PBEsol run on GaN, vacancy on the Ga sublattice complexed with a Mg atom occupying a Ga lattice site, minimum-energy geometry along the jump path (remark: the pair may not be bound; a rival form or path lies close; not checked against measurements) finished: lowest principal value of the elastic dipole (positive if it expands the crystal) (charge -4, Fermi level at the valence band top) = 6.9 eV, middle principal value of the elastic dipole (positive if it expands the crystal) (charge -4, Fermi level at the valence band top) = 7.2 eV, highest principal value of the elastic dipole (positive if it expands the crystal) (charge -4, Fermi level at the valence band top) = 15.7 eV
PBEsol run on MnP-type NiSi [Pnma], Ni on Si's site (remark: not checked against measurements) finished: lowest principal value of the elastic dipole (positive if it expands the crystal) = -4.0 eV, middle principal value of the elastic dipole (positive if it expands the crystal) = -3.8 eV, highest principal value of the elastic dipole (positive if it expands the crystal) = 1.1 eV
DD-r2SCAN run on rutile GeO2 [P42/mnm], vacancy on the Ge sublattice, charge-state-specific ground-state geometry (remark: the same atoms are lower as another defect; a doubtful state; the supercell may bias an open shell's anisotropy; not checked against measurements) finished: lowest principal value of the elastic dipole (positive if it expands the crystal) (charge 0) = 6.3 eV, middle principal value of the elastic dipole (positive if it expands the crystal) (charge 0) = 7.6 eV, highest principal value of the elastic dipole (positive if it expands the crystal) (charge 0) = 27.8 eV
HSE06 run on monoclinic HfO2 [P21/c], F interstitial, charge-state-specific ground-state geometry (remark: not checked against measurements) finished: lowest principal value of the elastic dipole (positive if it expands the crystal) (charge -1, Fermi level at the valence band top) = 1.7 eV, middle principal value of the elastic dipole (positive if it expands the crystal) (charge -1, Fermi level at the valence band top) = 3.5 eV, highest principal value of the elastic dipole (positive if it expands the crystal) (charge -1, Fermi level at the valence band top) = 6.2 eV
r2SCAN run on bixbyite Y2O3, Cu atom occupying an Y lattice site, charge-state-specific ground-state geometry (remark: the supercell may bias an open shell's anisotropy; not checked against measurements) finished: lowest principal value of the elastic dipole (positive if it expands the crystal) (charge 0) = -12.5 eV, middle principal value of the elastic dipole (positive if it expands the crystal) (charge 0) = -12.5 eV, highest principal value of the elastic dipole (positive if it expands the crystal) (charge 0) = -9.2 eV
HSE06 run on C [Fd-3m], substitutional Cd, charge-state-specific ground-state geometry finished: lowest principal value of the elastic dipole (positive if it expands the crystal) (charge 0) = 39.4 eV, middle principal value of the elastic dipole (positive if it expands the crystal) (charge 0) = 39.4 eV, highest principal value of the elastic dipole (positive if it expands the crystal) (charge 0) = 52.6 eV
PBEsol run on HfSiO4 [I41/amd], Sn interstitial, minimum-energy geometry along the jump path (remark: a rival form or path lies close; not checked against measurements) finished: lowest principal value of the elastic dipole (positive if it expands the crystal) (charge +4, Fermi level at the valence band top) = 18.6 eV, middle principal value of the elastic dipole (positive if it expands the crystal) (charge +4, Fermi level at the valence band top) = 27.8 eV, highest principal value of the elastic dipole (positive if it expands the crystal) (charge +4, Fermi level at the valence band top) = 34.8 eV
HSE06 run on 4H-SiC, Rh interstitial, charge-state-specific ground-state geometry (remark: not checked against measurements) finished: lowest principal value of the elastic dipole (positive if it expands the crystal) (charge 0) = 20.6 eV, middle principal value of the elastic dipole (positive if it expands the crystal) (charge 0) = 24.4 eV, highest principal value of the elastic dipole (positive if it expands the crystal) (charge 0) = 32.2 eV
DD-r2SCAN run on ordered Hf0.5Zr0.5O2 [Pc], O self-interstitial complexed with the O self-interstitial, alloy with ordered site occupancies, energetically preferred defect structure taken separately for each charge (remark: not checked against measurements) finished: lowest principal value of the elastic dipole (positive if it expands the crystal) (charge +2, Fermi level at the valence band top) = 12.2 eV, middle principal value of the elastic dipole (positive if it expands the crystal) (charge +2, Fermi level at the valence band top) = 23.4 eV, highest principal value of the elastic dipole (positive if it expands the crystal) (charge +2, Fermi level at the valence band top) = 35.5 eV
r2SCAN run on AlN, O atom occupying a N lattice site complexed with an O atom occupying a N lattice site, charge-state-specific ground-state geometry (remark: not checked against measurements) finished: lowest principal value of the elastic dipole (positive if it expands the crystal) (charge 0) = -1.3 eV, middle principal value of the elastic dipole (positive if it expands the crystal) (charge 0) = 3.9 eV, highest principal value of the elastic dipole (positive if it expands the crystal) (charge 0) = 18.3 eV
r2SCAN run on B20 CoSi [P213], In atom occupying a Co lattice site (remark: not checked against measurements) finished: lowest principal value of the elastic dipole (positive if it expands the crystal) = 20.1 eV, middle principal value of the elastic dipole (positive if it expands the crystal) = 20.1 eV, highest principal value of the elastic dipole (positive if it expands the crystal) = 25.5 eV
HSEsol run on quartz (SiO2) [P3221], Zn atom occupying a Si lattice site, charge-state-specific ground-state geometry (remark: the supercell may bias an open shell's anisotropy; not checked against measurements) finished: lowest principal value of the elastic dipole (positive if it expands the crystal) (charge -1, Fermi level at the valence band top) = 0.3 eV, middle principal value of the elastic dipole (positive if it expands the crystal) (charge -1, Fermi level at the valence band top) = 0.4 eV, highest principal value of the elastic dipole (positive if it expands the crystal) (charge -1, Fermi level at the valence band top) = 5.7 eV